Simulation summary

hexagonal AlTaN2(0001) (P6_3/mmc, No. 194) was studied in r2SCAN, where its work function equals 4.32 eV.